crystal	system	functional	remark	result
reaction Ti(CH3)2Cp2* → Ti(CH3)Cp2* + CH3* on Si-terminated C54-TiSi2(111) precovered with 13.2 H per nm²	surface cell area 1.82 nm²	harmonic transition-state theory on rev-vdW-DF2	this method missed its lab check on clean surfaces' barriers; the layer has a lower arrangement that the search missed; the surface itself rearranges; counts from the reactant's rearranged layer; the top may be too high, as its layer is in a higher form than the reactant's; the search may have missed a lower arrangement of the layer; may include a further rebuilding of the surface; any barrier to entering the layer is left out; only an estimate, as no saddle converged; may be too fast, as any rise to the separated fragments isn't counted	log10 of the reactive sticking coefficient at 300 °C, neglecting site blocking by the layer -7.6
cleavage of AlI₃* into AlI₂* and I* on the (111) face of Al/Sc-terminated Al₃Sc predosed with 2.5 Me-amd per square nanometre	2.03 nm² cell, Me-amd: N,N'-dimethylacetamidinate	harmonic transition-state theory on r2SCAN+rVV10//rev-vdW-DF2	the same calculation in rev-vdW-DF2 missed its lab check on clean surfaces' barriers; may be too fast, as any rise to the separated fragments isn't counted	log10 of the reactive sticking coefficient at 300 °C, neglecting site blocking by the layer 0.0
the reaction MoI4* → MoI3* + I* on Mo(110) precovered with 10.7 Si per nm²	1.12 nm² cell	harmonic transition-state theory on r2SCAN+rVV10//rev-vdW-DF2	the same calculation in rev-vdW-DF2 missed its lab check on clean surfaces' barriers; may be too fast, as any rise to the separated fragments isn't counted	common logarithm of the reaction probability per molecule striking the surface from the gas at 300 °C 0.0
bond-breaking step CF₃CHO* → CF₃CO* + H* on iodine-precovered iridium (111), 2.9 I nm⁻²	surface cell area 1.03 nm²	harmonic transition-state theory on optB88-vdW//rev-vdW-DF2	the same calculation in rev-vdW-DF2 missed its lab check on clean surfaces' barriers; any barrier to entering the layer is left out; only an estimate, as no saddle converged	log10 of the reactive sticking coefficient at 300 °C, neglecting site blocking by the layer 0.0
conversion of adsorbed CH₃OH to adsorbed CH₂OH plus adsorbed hydrogen on Ru(10-15) covered beforehand by 1.2 DMBD per nm²	1.69 nm² cell, dmbd: 2,3-dimethylbutadiene	harmonic transition-state theory on r2SCAN+rVV10//rev-vdW-DF2	the same calculation in rev-vdW-DF2 missed its lab check on clean surfaces' barriers; any barrier to entering the layer is left out	log10 of the reactive sticking coefficient at 300 °C, neglecting site blocking by the layer 0.0
reaction Si3H8* → SiH3SiH2* + SiH3* on Ni-terminated δ-Ni2Si(100) (axes b < a < c) precovered with 5.7 Cl per nm²	surface cell area 1.05 nm²	harmonic transition-state theory on optB88-vdW//rev-vdW-DF2	the same calculation in rev-vdW-DF2 missed its lab check on clean surfaces' barriers; only an estimate, as no saddle converged	log10 of the reactive sticking coefficient at 300 °C, neglecting site blocking by the layer -0.9
TiBr₄* → TiBr₃* + Br* over Al-terminated Al₃Ti(110) in the presence of 3.6 CH₃CH(CH₂)CH₃ per nm²	surface cell area 1.4 nm²	harmonic transition-state theory on RPBE//rev-vdW-DF2	the layer rearranges into a higher form than its reference, and a lower one may exist; may be too fast, as any rise to the separated fragments isn't counted	log10 of the reactive sticking coefficient at 300 °C, neglecting site blocking by the layer -35.7
formation of CH₃CH₂O* and H* from CH₃CH₂OH* on the Rh(111) slab with EtCp preadsorbed at a surface density of 1.9 nm⁻²	surface cell area 1.57 nm²	harmonic transition-state theory on r2SCAN+rVV10//rev-vdW-DF2	the same calculation in rev-vdW-DF2 missed its lab check on clean surfaces' barriers; any barrier to entering the layer is left out; the slab's lower magnetic state isn't used	log10 of the reactive sticking coefficient at 300 °C, neglecting site blocking by the layer -2.0
elementary step SiCl₄* → SiCl₃* + Cl* on RuSi(110) (CsCl structure, Ru/Si termination) precovered with 12.3 O nm⁻²	surface cell area 0.97 nm²	harmonic transition-state theory on rev-vdW-DF2	this method missed its lab check on clean surfaces' barriers; the layer has a lower arrangement that the search missed; the surface itself rearranges; counts from the reactant's rearranged layer; the search may have missed a lower arrangement of the layer; may include a further rebuilding of the surface; only an estimate, as no saddle converged; may be too fast, as any rise to the separated fragments isn't counted; DFT didn't follow the whole path	log10 of the reactive sticking coefficient at 300 °C, neglecting site blocking by the layer -18.0
splitting of surface-bound TaF₅ into adsorbed TaF₄ and one fluorine adatom on the silicon-terminated (10-12) face of TaSi₂ precovered with 17.7 tantalum atoms per square nanometer	surface cell area 1.53 nm²	harmonic transition-state theory on RPBE//rev-vdW-DF2	the layer has a lower arrangement that the search missed; the surface itself rearranges; a lower path, on which other bonds change too, may exist; may be too fast, as any rise to the separated fragments isn't counted	common logarithm of the reaction probability per molecule striking the surface from the gas at 300 °C 0.0
the reaction SiH3N(CH3)2* → N(CH3)2* + SiH3* on Si-terminated Mo3Si(110) precovered with 3.7 N(CH3)2 per nm²	1.35 nm² cell	harmonic transition-state theory on r2SCAN+rVV10//rev-vdW-DF2	the same calculation in rev-vdW-DF2 missed its lab check on clean surfaces' barriers; the layer rearranges into a higher form than its reference, and a lower one may exist; the search may have missed a lower arrangement of the layer; any barrier to entering the layer is left out; may be too fast, as any rise to the separated fragments isn't counted	log10 of the reactive sticking coefficient at 300 °C, neglecting site blocking by the layer -5.0
reaction Si2H6* → 2 SiH3* on Ni/Si-terminated NiSi(010) (axes b < a < c)	-	harmonic transition-state theory on r2SCAN+rVV10//rev-vdW-DF2	the same calculation in rev-vdW-DF2 missed its lab check on barriers	common logarithm of the reaction probability per molecule striking the surface from the gas at 300 °C 0.0